| Crystal | System | Theory | Mean Fe–C bond distance [angstrom] | Intermolecular d_min(C···H) [angstrom] | Shortest intermolecular d(H···H) [angstrom] | Shortest intermolecular d(C···C) [angstrom] |
|---|---|---|---|---|---|---|
| solid Fe(C16H23Si)2 (C16H23Si has SMILES CC(C)(C)c1c[c-]([Si](C)(C)C)c2ccccc12) | P21/c molecular crystal, primitive cell of 4 formula units, disorder represented by an ordered model | rev-vdW-DF2 | 2.091 | 2.71 | 2.21 | 3.45 |